Calculations on chalcopyrite BeSiP₂ with PBEsol yield an average volume per atom of 16.5 Å^3/atom. Calculations on Al₃BN₃P (P3m1) with TM yield an average volume per atom of 10.9 Å^3/atom.